Task: estimate the PBEsol result for Y<sub>5</sub>Zn (space group P4/mmm, No. 123) (remark: without LO-TO splitting).
Answer: highest zone-center phonon frequency 148 cm-1

Q: What does PBEsol give for CaScHf<sub>2</sub>N<sub>4</sub> (space group Imma, No. 74) (remark: without LO-TO splitting)?
A: The highest zone-center phonon frequency is 649 cm-1.

Q: What does PET-OMat-S+D3(BJ) (machine-learned potential) give for CaMgGe (space group P4/nmm) (remark: without LO-TO splitting)?
A: The highest zone-center phonon frequency is 288 cm-1.

Q: What does PBEsol give for ZrPd<sub>2</sub>Ag (space group P4/mmm, No. 123) (remark: without LO-TO splitting)?
A: The highest zone-center phonon frequency is 208 cm-1.

Task: estimate the EAM (force field) result for Pt2NiAgAl6 (space group P3m1) (remark: without LO-TO splitting).
Answer: highest zone-center phonon frequency 307 cm-1

Task: estimate the PBEsol result for Zr<sub>2</sub>Sn (space group P4/nmm, No. 129) (remark: without LO-TO splitting).
Answer: highest zone-center phonon frequency 238 cm-1

Task: estimate the PET-OMAD-S (machine-learned potential) result for Hf<sub>2</sub>NbAl (space group Cmcm, No. 63) (remark: without LO-TO splitting).
Answer: highest zone-center phonon frequency 292 cm-1

Task: estimate the PBEsol result for HfPdAu<sub>2</sub> (space group Pmmn, No. 59) (remark: without LO-TO splitting).
Answer: highest zone-center phonon frequency 176 cm-1

Q: What does PBEsol give for Ba<sub>3</sub>IrO<sub>6</sub> (space group C2/m, No. 12) (remark: not the ground state; without LO-TO splitting)?
A: The highest zone-center phonon frequency is 709 cm-1.

Task: estimate the rVV10 result for Sb<sub>2</sub>SSeI<sub>2</sub> (space group Pm, No. 6) (remark: without LO-TO splitting).
Answer: highest zone-center phonon frequency 255 cm-1

Task: estimate the PBEsol result for BaFeRhAs<sub>2</sub> (space group I-4m2, No. 119) (remark: without LO-TO splitting).
Answer: highest zone-center phonon frequency 291 cm-1

Task: estimate the r²SCAN result for Ir<sub>2</sub>CoAl (space group P3m1, No. 156) (remark: doubtful; without LO-TO splitting).
Answer: highest zone-center phonon frequency 370 cm-1

Q: What does PET-OMat-S (machine-learned potential) give for CsCaI<sub>3</sub> (space group R-3c, No. 167) (remark: without LO-TO splitting)?
A: The highest zone-center phonon frequency is 173 cm-1.

Q: What does PBEsol give for RaBe<sub>2</sub>P<sub>2</sub> (space group I4/mmm, No. 139) (remark: without LO-TO splitting)?
A: The highest zone-center phonon frequency is 563 cm-1.

Task: estimate the PBEsol result for PtNi<sub>6</sub>Zn<sub>2</sub> (space group C2/m, No. 12) (remark: without LO-TO splitting).
Answer: highest zone-center phonon frequency 264 cm-1

Q: What does PBEsol give for Ti<sub>2</sub>NbMoC<sub>4</sub> (space group R-3m, No. 166) (remark: without LO-TO splitting)?
A: The highest zone-center phonon frequency is 708 cm-1.

Q: What does SevenNet-0 (machine-learned potential) give for MgYAuAg (space group F-43m, No. 216) (remark: without LO-TO splitting)?
A: The highest zone-center phonon frequency is 191 cm-1.

Task: estimate the SevenNet-l3i5 (machine-learned potential) result for SrPt<sub>2</sub>Zn<sub>4</sub> (space group P4<sub>2</sub>/mnm, No. 136) (remark: without LO-TO splitting).
Answer: highest zone-center phonon frequency 182 cm-1

Task: estimate the PET-OMat-S (machine-learned potential) result for CsAcTe<sub>2</sub> (space group R-3m, No. 166) (remark: without LO-TO splitting).
Answer: highest zone-center phonon frequency 114 cm-1

Task: estimate the MACE-MPA-0 (machine-learned potential) result for Cd<sub>2</sub>ZnSeTe<sub>2</sub> (space group Cm, No. 8) (remark: without LO-TO splitting).
Answer: highest zone-center phonon frequency 187 cm-1

Task: estimate the PBEsol result for MgPd<sub>8</sub> (space group I4/mmm, No. 139) (remark: without LO-TO splitting).
Answer: highest zone-center phonon frequency 277 cm-1

Q: What does PBEsol give for Ti<sub>4</sub>RhPd (space group P4/mmm, No. 123) (remark: without LO-TO splitting)?
A: The highest zone-center phonon frequency is 324 cm-1.

Q: What does PET-OMAD-S (machine-learned potential) give for ScBiSe (space group P4/nmm) (remark: without LO-TO splitting)?
A: The highest zone-center phonon frequency is 233 cm-1.

Q: What does PBEsol give for YScAgCu (space group P4mm) (remark: without LO-TO splitting)?
A: The highest zone-center phonon frequency is 207 cm-1.